We ran r2SCAN on Ni_Co in Pd₂Pt₉Co in P4/mmm (substitution level 1/4) (remark: not the ground state) and found that its a is 3.903 Å, its unit cell dimension c is 11.76 Å, its average distance from the impurity site to the 12 nearest atoms is 2.729 Å and its relative variation of the volume per atom is -0.105 %. When Al₃V₂ in C2/m is calculated with r²SCAN+rVV10, the density of states N(E) averaged over approximately EF ± 0.4 eV is 0.410 states/eV per atom. We ran PBEsol on Al_In in InRhFeHf in F4̄3m (substitution level 1/8) (remark: doubtful: the average over energy may be far from the value at the Fermi level itself, and can even change the other way) and found that its density of states N(E) averaged over approximately EF ± 0.4 eV is 0.425 states/eV per atom. When the (010) face of NbTa₁₁ in Cmmm (t_film = 7.0 Å) is calculated with PBEsol, the theoretical electronic band gap is 0.00 eV. We ran HSE12s on the (101̄0) face of SnPd₅ in R32 (t_film = 4.2 Å) and found that its WF is 4.65 eV. We ran PBEsol on neutral V_Ba in AgBaI₃ in C2/m (30-atom supercell) and found that its average outward displacement of the defect's nearest neighbors is 0.040 Å and its maximum host-atom displacement is 0.753 Å. When the (101) face of CoNb₂ in I4/mcm (t_film = 7.7 Å) is calculated with r2SCAN, the density of states N(E) averaged over approximately EF ± 0.2 eV is 1.121 states/eV per atom. When neutral V_F (site 2 of 3) in ZnMn₃F₈ in C222 (36-atom cell, chemical potentials of the pure elements) is calculated with r2SCAN (remark: not the ground state), the E_form is 5.73 eV.